DFT results

## Rh<sub>6</sub>RuFe (space group P4/mmm, no. 123)
r2SCAN with spin–orbit coupling results
Fe orbital moment for magnetization along the a axis: 0.063 Bohr magnetons
Ru orbital moment for magnetization along the a axis: 0.015 Bohr magnetons
Fe orbital magnetic moment (spin quantization axis along c): 0.056 Bohr magnetons
Ru orbital magnetic moment (spin quantization axis along c): 0.004 Bohr magnetons

## TiAgAl (space group Imma)
r2SCAN with spin–orbit coupling results
Ti orbital moment for magnetization along the a axis: -0.016 Bohr magnetons
Ti orbital magnetic moment (spin quantization axis along b): -0.017 Bohr magnetons

## GaCoFeGe (space group F-43m, no. 216)
r2SCAN with spin–orbit coupling results
Fe orbital magnetic moment (spin quantization axis along c): 0.030 Bohr magnetons
Fe orbital moment for magnetization along the a axis: 0.035 Bohr magnetons

## Ti2MnPtSb2 (space group R3m)
r2SCAN with spin–orbit coupling results
Mn orbital magnetic moment (spin quantization axis along c): 0.037 Bohr magnetons
Mn orbital moment for magnetization along the a axis: 0.019 Bohr magnetons

## Sn<sub>2</sub>FeMg (space group Cmcm, no. 63)
r2SCAN with spin–orbit coupling results
Fe orbital moment for magnetization along the a axis: 0.089 Bohr magnetons
Sn orbital moment for magnetization along the a axis: 0.002 Bohr magnetons
Fe orbital magnetic moment (spin quantization axis along b): 0.075 Bohr magnetons
Sn orbital magnetic moment (spin quantization axis along b): 0.004 Bohr magnetons

## FeC<sub>4</sub>PH<sub>12</sub>Br<sub>4</sub> (space group F-43m, no. 216)
r2SCAN with spin–orbit coupling results
Fe orbital magnetic moment (spin quantization axis along c): 0.063 Bohr magnetons
Br orbital magnetic moment (spin quantization axis along c): 0.015 Bohr magnetons
Fe orbital moment for magnetization along the a axis: 0.063 Bohr magnetons
Br orbital moment for magnetization along the a axis: 0.015 Bohr magnetons

## CrMg<sub>2</sub>Y<sub>3</sub>S<sub>8</sub> (space group R-3m, no. 166)
r2SCAN with spin–orbit coupling results
μ<sub>orb</sub> of Cr (spins ∥ [−0.09 0.09 1]): -0.020 Bohr magnetons
orbital magnetic moment of chromium with spins along [110]: -0.019 Bohr magnetons

## Ni<sub>9</sub>V<sub>2</sub>Ti (space group P4/mmm, no. 123)
r2SCAN with spin–orbit coupling results
V orbital moment for magnetization along the a axis: -0.011 Bohr magnetons

## VNi<sub>2</sub>S<sub>3</sub> (space group P2<sub>1</sub>/m, no. 11)
r2SCAN with spin–orbit coupling results
μ<sub>orb</sub> of V (spins ∥ [0.17 0 1]): -0.002 Bohr magnetons

## CrVC<sub>2</sub> (space group R-3m, no. 166)
r2SCAN with spin–orbit coupling results
μ<sub>orb</sub> of V (spins ∥ [0.50 1 −0.08]): -0.002 Bohr magnetons
μ<sub>orb</sub> of Cr (spins ∥ [0.50 1 −0.08]): -0.016 Bohr magnetons

## CoMn<sub>3</sub>Sc<sub>2</sub> (space group Cmcm, no. 63)
r2SCAN with spin–orbit coupling results
Sc orbital moment for magnetization along the a axis: -0.002 Bohr magnetons
Sc orbital magnetic moment (spin quantization axis along b): -0.003 Bohr magnetons

## Rh<sub>2</sub>FeW (space group P4/mmm, no. 123)
r2SCAN with spin–orbit coupling results
W orbital magnetic moment (spin quantization axis along c): -0.031 Bohr magnetons
W orbital moment for magnetization along the a axis: -0.019 Bohr magnetons
Fe orbital moment for magnetization along the a axis: 0.062 Bohr magnetons

## TlCrS<sub>2</sub>O<sub>8</sub> (space group C2/m, no. 12)
r2SCAN with spin–orbit coupling results
μ<sub>orb</sub> of Cr (spins ∥ [−0.46 0.19 1]): -0.027 Bohr magnetons
μ<sub>orb</sub> of Cr (spins ∥ [1 −0.53 0.57]): -0.026 Bohr magnetons

## Zn<sub>2</sub>Co<sub>3</sub>Hf<sub>2</sub> (space group C2/m, no. 12)
r2SCAN with spin–orbit coupling results
μ<sub>orb</sub> of Hf (spins ∥ [0.73 0 1]): -0.009 Bohr magnetons
μ<sub>orb</sub> of Hf (spins ∥ [1 0 −0.64]): -0.012 Bohr magnetons

## GaFe<sub>2</sub> (space group Pnma, no. 62)
r2SCAN with spin–orbit coupling results
Ga orbital moment for magnetization along the a axis: -0.002 Bohr magnetons
Ga orbital magnetic moment (spin quantization axis along c): -0.001 Bohr magnetons

## Ni<sub>14</sub>MnV (space group P4/mmm, no. 123)
r2SCAN with spin–orbit coupling results
Mn orbital magnetic moment (spin quantization axis along c): 0.015 Bohr magnetons
Mn orbital moment for magnetization along the a axis: 0.016 Bohr magnetons

## MnTlF<sub>4</sub> (space group C2/c, no. 15)
r2SCAN with spin–orbit coupling results
Mn orbital magnetic moment (spin quantization axis along b): -0.017 Bohr magnetons

## GaFeZr<sub>4</sub> (space group P4/mcc, no. 124)
r2SCAN with spin–orbit coupling results
Zr orbital moment for magnetization along the a axis: -0.007 Bohr magnetons
Fe orbital moment for magnetization along the a axis: 0.041 Bohr magnetons

## Be<sub>12</sub>Cr (space group I4/mmm, no. 139)
r2SCAN with spin–orbit coupling results
Cr orbital magnetic moment (spin quantization axis along c): -0.012 Bohr magnetons
Cr orbital moment for magnetization along the a axis: -0.007 Bohr magnetons

## V2CrPd8 (space group C2/m)
r2SCAN with spin–orbit coupling results
μ<sub>orb</sub> of V (spins ∥ [0.11 0 1]): 0.023 Bohr magnetons
μ<sub>orb</sub> of Cr (spins ∥ [0.11 0 1]): 0.003 Bohr magnetons
μ<sub>orb</sub> of V (spins ∥ [1 0 0.08]): 0.009 Bohr magnetons
μ<sub>orb</sub> of Cr (spins ∥ [1 0 0.08]): 0.002 Bohr magnetons

## AlCo<sub>8</sub>Y<sub>3</sub> (space group R3m, no. 160)
r2SCAN with spin–orbit coupling results
Al orbital magnetic moment (spin quantization axis along c): -0.005 Bohr magnetons
Al orbital moment for magnetization along the a axis: -0.005 Bohr magnetons

## CrAgAu6 (space group P4/mmm)
r2SCAN with spin–orbit coupling results
Cr orbital magnetic moment (spin quantization axis along c): -0.028 Bohr magnetons
Cr orbital moment for magnetization along the a axis: -0.029 Bohr magnetons

## MnNiSi (space group Pnma)
r2SCAN with spin–orbit coupling results
Mn orbital magnetic moment (spin quantization axis along b): 0.015 Bohr magnetons
Mn orbital moment for magnetization along the a axis: 0.015 Bohr magnetons

## LaMg2Co (space group Cmcm)
r2SCAN with spin–orbit coupling results
La orbital moment for magnetization along the a axis: -0.012 Bohr magnetons
μ<sub>orb</sub> of La (spins ∥ [0 1 −0.23]): 0.000 Bohr magnetons
μ<sub>orb</sub> of Co (spins ∥ [0 1 −0.23]): 0.069 Bohr magnetons